Simulation summary

DFT (r2SCAN) run on Ag1 Mg4 Zr1 in P4/mmm finished: shear elastic modulus = 35.8 GPa, elastic modulus = 89.0 GPa, Poisson ratio (ν) = 0.24, crystal density = 3.96 g/cm3, B = 56.8 GPa, universal anisotropic index = 1.8
DFT (r2SCAN) run on Au1 Ga5 Sc6 in Cmmm finished: shear elastic modulus = 32.9 GPa, elastic modulus = 87.7 GPa, Poisson ratio (ν) = 0.33, crystal density = 5.98 g/cm3, B = 88.6 GPa, universal anisotropic index = 5.1
DFT (r2SCAN) run on Cl1 Mo1 O4 Tb1 in C2/m finished: shear elastic modulus = 23.0 GPa, elastic modulus = 63.0 GPa, Poisson ratio (ν) = 0.37, crystal density = 4.83 g/cm3, B = 79.3 GPa, universal anisotropic index = 5.9
DFT (r2SCAN) run on Cs2U2O7 in C2/m finished: shear elastic modulus = 21.4 GPa, elastic modulus = 56.6 GPa, Poisson ratio (ν) = 0.33, crystal density = 6.48 g/cm3, B = 43.2 GPa, universal anisotropic index = 2.0